TiCo2Se3 (P21/m), neutral Se vacancy (next to 2 Co and 2 Ti), 24-atom cell, from the pure elements by r2SCAN+rVV10 → energy of formation 3.8 eV
monoclinic RuCuAl6 (No. 10), neutral missing ruthenium atom, 32-site supercell, all Δμ = 0 relative to the elemental phases by HSE06 (remark: doubtful: it includes the strain energy of another functional's geometry) → energy of formation 2.3 eV